{"compound": "BaPdIn", "space_group": "P-6m2, no. 187", "method": "DFT-PBEsol", "average volume per atom [Å³ per atom]": 28.9}
{"compound": "Ti2Cu3", "space_group": "C2/m, no. 12", "system": "on the lattice of Ti2Pd3", "method": "MACE-MPA-0 (machine-learned potential)", "lowest optical-branch frequency at the BZ center (negative for an imaginary mode) [1/cm]": 91.03}